CsI6MnSc (space group P312), +3% biaxial (0001) strain at constant perpendicular cell length by HSE06 hybrid DFT -> largest spin moment on one atom 4.532 μB
BiGeSbTe4, nanosheet by rev-vdW-DF2 -> electron affinity 4.37 eV
Rb2MgCdF6 (space group Fm-3m), +2% biaxial strain in the (001) plane by r2SCANh -> calculated band gap 6.78 eV
Cd2GeN4Si (space group I-42m), (001) biaxial strain, ε = -1.5% by r2SCAN meta-GGA -> strain normal to the (001) plane 1.269 %
Ga2Al2AsSb3 (space group Fmm2), Amm2 order by HSE06 hybrid DFT -> energy of formation -0.32 eV/atom
Al3Np (space group Pm-3m) by SevenNet-l3i5 (machine-learned potential) -> volume 19.5 Å³/atom
CaCsP (space group P4/nmm) by r2SCAN meta-GGA -> mean electron mass 0.55 m_e
CdCl12Cs4In2 (space group R-3m) by r2SCAN meta-GGA (remark: doubtful) -> hole mass (harmonic mean over directions) 1.800 m_e
HgS2Se2Zn3 (space group Pmm2) by DFT (PBEsol) -> bulk modulus 67 GPa
Mo2Nb3W6 (space group C2/m), fixed V3W6Mo2 cell by HSEsol -> density of states within about 0.4 eV of the Fermi level 0.339 states/eV per atom
Hf4MoSi3 (space group I4/mcm) by SevenNet-l3i5 (machine-learned potential) (remark: without LO-TO splitting) -> top optical phonon 375 cm-1
TaNb2VN4 (space group Pmm2), at 9 GPa by DFT (PBEsol) (remark: without LO-TO splitting) -> top optical phonon 687 cm-1
C4Cl3CoGeO4 (space group R3), 0.5 GPa by SevenNet-l3i5+D3(BJ) (machine-learned potential) (remark: without LO-TO splitting) -> top optical phonon 2108 cm-1
F6RhZn (space group P-3) by optPBE-vdW -> net moment 0.12 μB/atom
beta-MoNi4, +1.5% [110] uniaxial strain, lateral dimensions fixed by DFT-LDA -> density of states within about 0.2 eV of the Fermi level 1.029 states/eV per atom
CSnTaZr (space group P63mc) by DFT (PBEsol) (remark: doubtful) -> energy relative to the P-3m1 order -5.310 meV/atom
LaOS (space group Cmce), strained +3.6% in shear between [100] and [001] by DFT (PBEsol) -> energy relative to the unstrained cell 2.531 meV/atom, shear stress 1.189 GPa
Cs3KRb2S6 (space group Imm2) by DFT (PBEsol) -> lattice constant a 7.111 Å, lattice constant b 14.93 Å, lattice constant c 8.641 Å, density 2.900 g/cm³, mean distance to the nearest neighbour 2.723 Å
Se4V5 (space group I4/m), 8 GPa by r2SCAN meta-GGA -> density of states within about 0.2 eV of the Fermi level 0.627 states/eV per atom
La5PSb4 (space group I4/mmm), (001) biaxial strain, ε = +2.4% by r2SCAN meta-GGA -> lattice constant a 4.690 Å, lattice constant c 32.06 Å, density 5.709 g/cm³, mean distance to the nearest neighbour 3.156 Å, shortest distance from P to its first shell of neighbours 3.011 Å, longest distance from P to its first shell of neighbours 3.317 Å
CdMg3O7Zn3 (space group R3m) by MACE-MPA-0 (machine-learned potential) -> bulk modulus 112 GPa
PtS2TaTe2 (space group P2/m) by r2SCAN+D3(BJ) -> calculated band gap 0.00 eV
CrAl (space group Pm-3m) by r2SCAN meta-GGA -> volume 14.5 Å³/atom
Ag2HgSSnTe3 (space group Cm), (010) biaxial strain, ε = +0.8% by DFT (PBEsol) -> energy relative to the unstrained cell 0.789 meV/atom, mean in-plane stress, positive in tension 0.531 GPa
O2SbSc2 (space group I4/mmm) by LAK -> density of states within about 0.2 eV of the Fermi level 0.112 states/eV per atom
CaNa2Se2 (space group P-3m1) by PET-OMAD-S (machine-learned potential) -> energy of formation -1.39 eV/atom
CdHg2MgS4 (space group P4mm) by PET-MAD-S 1.6 (machine-learned potential) -> shear modulus (Hill average) 29.68 GPa, Young's modulus (Hill average) 78.11 GPa, elastic constant C11 132.8 GPa, elastic constant C12 58.01 GPa, elastic constant C13 48.65 GPa, elastic constant C33 82.05 GPa
Cr4Ga3Hf (space group P4/mmm) by r2SCAN meta-GGA -> lowest optical phonon at the zone centre (negative if imaginary) 83.96 cm⁻¹
3R-copper aluminum oxide, ε_[1-100] = +1%, uniaxial by HSE06 hybrid DFT -> lattice constant a 2.872 Å, lattice constant c 16.93 Å, density 5.079 g/cm³, mean distance to the nearest neighbour 1.875 Å, shortest distance from O to its first shell of neighbours 1.864 Å, longest distance from O to its first shell of neighbours 1.920 Å; vs experiment: unstrained CuAlO2 (delafossite, R-3m): a = 2.86 Å (X-ray diffraction), density 5.06 g/cm³
MoS4Se2W2 (space group P-3m1) by MS1 -> density of states within about 0.2 eV of the Fermi level 0.378 states/eV per atom
Sn4S5Se2Te (space group P3m1), -1.5% uniaxial strain along [11-20] by DFT-LDA -> density of states within about 0.4 eV of the Fermi level 0.161 states/eV per atom
C17H15NO4 (space group P1), -1% biaxial strain in the (001) plane by HSE06+D3(BJ) -> calculated band gap 3.37 eV